Computed values

Zr2VS4Te2, P substituting for Te (next to 2 V and 1 Zr) in a sheet, 1 in 6 by DFT (PBEsol) -> mean density of states in a window of roughly ±0.4 eV centred on E<sub>F</sub> 0.424 states/eV per atom, spin polarization near E<sub>F</sub> 41.99 %, net spin magnetisation per cell 2.639 Bohr magnetons, highest spin moment of any atom 0.837 Bohr magnetons
Ge3Si3C2 (Pmm2), neutral Si vacancy (site 2 of 3), 32-atom cell by DFT (PBEsol) -> mean density of states in a window of roughly ±0.4 eV centred on E<sub>F</sub> 0.144 states/eV per atom
AlB2-type ScB<sub>2</sub>, Sr-on-Sc substitution, 12.5% Sr by r2SCAN meta-GGA -> a 3.175 Å, unit cell dimension c 3.628 Å, mean distance between the dopant and its 12 nearest neighbours 2.667 Å, relative variation of the volume per atom 5.059 %
BaInTaO<sub>5</sub>, (110) film, about 11 Å thick (on the ordered crystal's own axes), with Pb for the outermost Ba by r2SCAN meta-GGA -> E<sub>vac</sub> − E<sub>CBM</sub> 3.4 eV